- AgF6InV (F-43m, cubic): LDA total magnetic moment per atom 0.11 Bohr magnetons per atom
- FeCu3 (I4/mmm), on the lattice of FeIr3: HSE03 total magnetic moment per atom 0.86 Bohr magnetons per atom
- MgGd2FeO6 (C2/m), at 6 GPa: HSE06 total magnetic moment per atom 1.60 Bohr magnetons per atom
- Ba2MnS6U (Fm-3m, cubic), [110] axis strained uniaxially by +1%: LDA+U total magnetic moment per atom 0.50 Bohr magnetons per atom
- CrIr6Mn3Nb2 (C2/m, monoclinic): LDA (remark: doubtful) total magnetic moment per atom 0.32 Bohr magnetons per atom
- Ba3HfMn2O9 (P3m1, trigonal): PBEsol total magnetic moment per atom 0.00 Bohr magnetons per atom
- Fe4Ga3Zn (R-3m, rhombohedral): HSE03 total magnetic moment per atom 1.37 Bohr magnetons per atom
- Ti5Ru3 (Im-3m): HSE12s total magnetic moment per atom 0.40 Bohr magnetons per atom
- F3MnTl (Pm-3m, cubic), [001] axis strained uniaxially by +2%: PBEsol total magnetic moment per atom 0.00 Bohr magnetons per atom
- δ-Gd6O12U: r2SCANh total magnetic moment per atom 2.21 Bohr magnetons per atom
- Sr2Cr2O5 (Pmmm): optPBE-vdW total magnetic moment per atom 0.53 Bohr magnetons per atom
- MnPbTeO6 (P312): PBEsol (remark: not the ground state) total magnetic moment per atom 0.33 Bohr magnetons per atom